First-principles data

compound  space group  system  theory  density of states within about 0.4 eV of the Fermi energy [states/eV per atom]
Nb8N  P4_2/mnm  Ti_{Nb} center (14-fold site), on 1 of 32 sublattice sites  r2SCAN+SOC  0.900